DFT results

alpha-HgS by DD-RSH-CAM with spin-orbit coupling => calculated excess of the least direct gap over the band gap by DD-RSH-CAM 0.07 eV
Sr4Re7O28Br in P2, no spin by r2SCAN meta-GGA => calculated band gap 2.66 eV